{"formula": "C14H13NO6Zn", "sg": "P-1", "xc": "r2SCAN+rVV10", "effective mass mn* for electrons 22° away from the a axis [m₀]": 3.5, "electron mass 16° off the c-axis [m₀]": 11, "me* at 7° from the (010) plane normal [m₀]": 19}
{"formula": "CsRb2AuO", "sg": "P4/mmm", "xc": "r2SCAN+rVV10", "Im ε_inter at ħω = 0.5 eV": 1.5, "Im ε_inter at ħω = 0.75 eV": 1.2, "Im ε_inter at ħω = 1 eV": 0.97, "Im ε_inter at ħω = 1.25 eV": 0.76, "Im ε_inter at ħω = 1.5 eV": 0.53, "Im ε_inter at ħω = 2 eV": 0.42}